Simulation summary

With DFT-r2SCAN, we obtain for an O atom (bonded to 1 In, 1 Ga and 2 Zn; 2.98 Å from the defect) at an O vacancy holding one H (charge -1; as H on metal; the missing O was bonded to 1 In and 3 Zn; nearest metals Zn at 1.7 Å, Zn at 1.9 Å, Zn at 2.6 Å, In at 3.1 Å and Ga at 3.3 Å) in amorphous InGaZnO4 (remark: such values missed their lab check; a learned potential made the glass; metals trap two of the electrons, and in HSE06 such forms are almost never as stable as charge +1) a NQCC C_Q for ¹⁷O of 2.86 MHz and an EFG asymmetry parameter η of 0.29.